Computed values

r2SCAN gives hexagonal tungsten silicide (P6222) (-1% uniaxial strain parallel to [0001]) an onset of strong absorption (10 per μm) of 1.267 eV, a reflectance at 589 nm of 54.23 %, a refractive index at 589 nm of 5.713, an extinction coefficient at 589 nm of 2.205, a refractive index at 193 nm of 2.603 and an extinction coefficient at 193 nm of 3.598. In experiments on unstrained WSi2 (C11b, I4/mmm), the refractive index is 3.793 (single crystal, at 400 nm, in the basal plane, reflectivity and ellipsometry).
evGW@r2SCAN predicts that C5H3I2N (Fmm2) has a theoretical band gap of 5.66 eV.
r2SCAN gives TaPt (Pm-3m) (remark: doubtful: two programs disagree under PBEsol) a refractive index at 193 nm of 2.287 and an extinction coefficient at 193 nm of 2.809.
mBEEF predicts that Ba2IrNiO6 (Fm-3m) has a largest spin moment on one atom of 1.723 μB.
PET-MAD-S 1.6 (machine-learned potential) gives HfSi4C4Sn (Cm) (+1.5% biaxial strain parallel to (001)) an energy relative to the unstrained cell of 5.437 meV/atom and a mean in-plane stress, positive in tension of 4.173 GPa.
PBEsol gives Ca4Ga6O12S (I-43m) a median energy of the optical transitions of 8.495 eV.
r2SCAN predicts that CsZn2I5 (C2) has an elastic Debye temperature of 94.29 K.
r2SCAN predicts that scheelite-type lutetium vanadate (I41/a) (+0.8% biaxial strain parallel to (001)) has an energy relative to the unstrained cell of 1.162 meV/atom and a mean in-plane stress, positive in tension of 2.506 GPa.
PBEsol gives ordered Na0.75Li0.25AlC (P-6m2) a volume of 14.8 Å³ per atom.
DD-r2SCANH gives CaV2O6 (calcium metavanadate) (C2/m) (-2.4% biaxial strain parallel to (001)) a theoretical band gap of 5.42 eV.
PBEsol gives TaCr6Ge6 (P6/mmm) a density of states within about 0.4 eV of the Fermi level of 0.935 states/eV per atom.
LDA+U gives Eu2MgH6 (P-3m1) a theoretical band gap of 0.84 eV.
HSE06 predicts that ZrSnPt2Se8 (P1) has a theoretical band gap of 1.09 eV.
HLE17 gives SrMgO4 (C2) a mean electron mass of 1.77 electron masses.
r2SCAN+D3(BJ) gives Hf3S2SeTe3 (R3) an energy of formation of -1.37 eV per atom.
PBEsol predicts that AgCuHgGeSe4 (Aem2) has a volume of 24.5 Å³ per atom.